Within DFT-r2SCAN, LiTaO₃ (P4/mbm, #127) is found to have an energy relative to the R3c phase of 103.2 meV/atom.
LiNbO3 (P4/mbm) was studied in DFT-PBE, where its energy relative to the R3c phase equals 104.8 meV/atom.